r²SCAN predicts that orthorhombic Ta3B4 (#71) has a net magnetic moment of 0.0 μB per atom.
r²SCAN predicts that orthorhombic HfFeSi2 (#55) has a largest atomic moment of 1.52 μB, a magnetisation of 0.00 T, a size of the spin polarisation at Fermi level of 0.00 % and a lead of parallel spins over the best other order of -15 meV per magnetic atom.
r²SCAN predicts that rhombohedral MgTiSi2Te6 (#146) has a net magnetic moment of 0.0 μB per atom.
r²SCAN predicts that rhombohedral Ti5Ta2N8 (#166) has a formation energy of -1.6 eV per atom.
r²SCAN predicts that the (001) surface of Ta2OsAu (P4/nmm) has a work function of 4.2 eV.
r2SCAN+rVV10 predicts that cubic NaCa4B3N6 (#229) has a volume of 13 Å³ per atom.
r²SCAN gives the (10-1) surface of TlLu7Ge4O20 (P1) a surface energy of 0.9 J/m².
r²SCAN gives monoclinic CuTi27N21 (#8) a volume of 11 Å³ per atom.